Cleavage through a sheet of F on Si sites in the (001) plane of moly disilicide (MoSi2) [I4/mmm] (C11b structure, 2.44 F per nm² or 1 per 4 primitive cells of the plane, neutral cell, cut between atomic planes 1.33 Å apart, with Si outermost on both sides) was studied in DFT (r2SCAN), where its rigid decohesion energy at an opening of 0.25 Å equals 0.364 J/m², its rigid decohesion energy at an opening of 0.45 Å equals 0.926 J/m², its rigid decohesion energy at an opening of 0.52 Å equals 1.138 J/m², its rigid decohesion energy at an opening of 0.65 Å equals 1.528 J/m², its rigid decohesion energy at an opening of 0.9 Å equals 2.218 J/m² and its rigid decohesion energy at an opening of 1.4 Å equals 3.211 J/m². Within DFT (r2SCAN), cleavage through a sheet of Mo on Rh sites in the (111) plane of Rh [Fm-3m] (4.0 Mo per nm² or 1 per 4 primitive cells of the plane, neutral cell, cut between atomic planes 2.19 Å apart) (remark: r2SCAN probably overstates the clean faces' magnetism) is found to have a decohesion energy for complete rigid separation of 4.959 J/m². Within DFT (r2SCAN), cleavage on the (0001) plane of chromium disilicide (CrSi2) [P6_222] (C40 structure, cut between atomic planes 2.10 Å apart, with Cr and Si outermost on both sides) is found to have a rigid decohesion energy at an opening of 1.4 Å of 3.361 J/m², a rigid decohesion energy at an opening of 1.9 Å of 3.528 J/m², a rigid decohesion energy at an opening of 2.6 Å of 3.664 J/m², a rigid decohesion energy at an opening of 3.6 Å of 3.755 J/m² and a decohesion energy for complete rigid separation of 3.792 J/m². Cleavage through a sheet of interstitial H in the (111) plane of copper (Cu) [Fm-3m] (2.01 H per nm² or 1 per 9 primitive cells of the plane, neutral cell, cut between atomic planes 2.06 Å apart) was studied in DFT (r2SCAN), where its rigid decohesion energy at an opening of 0.25 Å equals 0.264 J/m², its rigid decohesion energy at an opening of 0.45 Å equals 0.664 J/m², its rigid decohesion energy at an opening of 0.65 Å equals 1.081 J/m², its rigid decohesion energy at an opening of 0.9 Å equals 1.542 J/m², its rigid decohesion energy at an opening of 1.4 Å equals 2.193 J/m² and its rigid decohesion energy at an opening of 2.2 Å equals 2.692 J/m². Within DFT (r2SCAN), cleavage on the (111) plane of boron monophosphide (BP) [F-43m] (cut between atomic planes 1.96 Å apart, with B outermost on one side and P on the other) is found to have a rigid decohesion energy at an opening of 1.05 Å of 3.431 J/m², a rigid decohesion energy at an opening of 1.4 Å of 4.379 J/m², a rigid decohesion energy at an opening of 1.9 Å of 5.126 J/m², a rigid decohesion energy at an opening of 2.6 Å of 5.545 J/m² and a rigid decohesion energy at an opening of 3.6 Å of 5.655 J/m².